First-principles data

r2SCAN meta-GGA predicts that N1 Ni2 Y6 in No. 14 has a formation energy of -0.59 eV per atom.
r2SCAN meta-GGA gives NaCl-type NdS a shear modulus of 41.3 GPa, a Young's modulus of 108 GPa, a Poisson ratio of 0.31, a density of 6.15 g/cm³, a hydrostatic bulk modulus of 92.8 GPa and a universal anisotropy index of 3.8. As measured, NdS (Fm-3m) has a density of 6.36 g/cm³ (cubic).
r2SCAN meta-GGA gives Ni3 Pt1 V2 in No. 25 a states at the Fermi level per eV per atom of its element (V 3d) of 1.02, a states at the Fermi level per eV per atom of its element (Ni 3d) of 0.58 and a states at the Fermi level per eV per atom of its element (Pt 5d) of 0.26.
r2SCAN meta-GGA predicts that Sc4Ni2RhZn in R-3m has a plasma frequency of 4.72 eV, a rms Fermi velocity of 5.00 ×10⁵ m/s, a resistivity times mean free path of 11.5 ×10⁻¹⁶ Ω m², a lowest plasma frequency of 4.69 eV, a highest plasma frequency of 4.79 eV and a resistivity times mean free path along best axis of 11.3 ×10⁻¹⁶ Ω m².
r2SCAN meta-GGA gives As3 Rh4 Si1 in No. 6 a states at the Fermi level per eV per atom of its element (Rh 4d) of 0.45, a states at the Fermi level per eV per atom of its element (Si 3p) of 0.12, a states at the Fermi level per eV per atom of its element (As 4s) of 0.058 and a states at the Fermi level per eV per atom of its element (As 4p) of 0.22.
GW (G0W0@r2SCAN) gives La2 O7 Si2 in No. 14 a quasiparticle weight at valence top of 0.78 and a quasiparticle weight at conduction bottom of 0.84.
r2SCAN meta-GGA gives Cu1 Fe5 in No. 65 a resistivity times mean free path along worst axis of 10.6 ×10⁻¹⁶ Ω m² and a spin polarisation of current of 67 %.
r2SCAN meta-GGA gives Cu4 O9 P2 in No. 2 an electron effective mass of 12.00 electron masses.
r2SCAN meta-GGA gives Sc4Ni2InSi4 in C2/m an electrons per atom (filled shells, In 5p) of 2.4, a band centre from the Fermi level (filled shells, In 5p) of -3.46 eV, an electrons per atom (filled shells, Si 3p) of 3.2 and a band centre from the Fermi level (filled shells, Si 3p) of -3.27 eV.
r2SCAN meta-GGA predicts that Sc2 Te1 in No. 71 has a plasma frequency of 2.12 eV, a rms Fermi velocity of 2.74 ×10⁵ m/s, a resistivity times mean free path of 32.0 ×10⁻¹⁶ Ω m², a lowest plasma frequency of 1.64 eV, a highest plasma frequency of 2.66 eV and a resistivity times mean free path along best axis of 20.1 ×10⁻¹⁶ Ω m².
r2SCAN meta-GGA predicts that Ca2Zn3In in Fmmm has an electrons per atom (filled shells, Zn 3d) of 10, a band centre from the Fermi level (filled shells, Zn 3d) of -7.23 eV, an electrons per atom (filled shells, In 5s) of 1.6, a band centre from the Fermi level (filled shells, In 5s) of -5.53 eV, an electrons per atom (filled shells, In 5p) of 3.5 and a band centre from the Fermi level (filled shells, In 5p) of -1.80 eV.
r2SCAN+rVV10 predicts that Bi2 I3 P1 Sr6 in No. 12 has a mean Bader basin volume (Sr) of 21.8 Å³, a mean Bader basin volume (Bi) of 58.8 Å³, a mean Bader basin volume (P) of 45.2 Å³ and a mean Bader basin volume (I) of 55.3 Å³.
r2SCAN+U predicts that NiHfF6 in R-3 has a sizes of spin moments (with spin-orbit coupling, Ni) of 1.77 μB.
r2SCAN meta-GGA gives Mn1 Ru2 Y2 in No. 71 a nearest neighbours (Ru–Ru) of 2.52 Å, a nearest neighbours (Mn–Ru) of 2.62 Å and a nearest neighbours (Y–Ru) of 2.93 Å.
r2SCAN meta-GGA predicts that Ga1 Ir1 Mn1 Ta1 in No. 216 has an elastic constant (C11) of 398 GPa, an elastic constant (C12) of 184 GPa and an elastic constant (C44) of 140 GPa.
r2SCAN meta-GGA predicts that Cu1 Dy3 Ge1 Se7 in No. 173 has a mean Bader basin volume (Dy) of 16.7 Å³, a mean Bader basin volume (Cu) of 14.4 Å³, a mean Bader basin volume (Ge) of 14.3 Å³ and a mean Bader basin volume (Se) of 28.7 Å³.